DFT results

* ordered Ta0.625Nb0.375N (space group Amm2): OFR2 (remark: doubtful: it includes the strain energy of another functional's geometry) energy of mixing ΔE_mix (reference states: NbN and TaN, both in space group P63/mmc) -3.700 meV/atom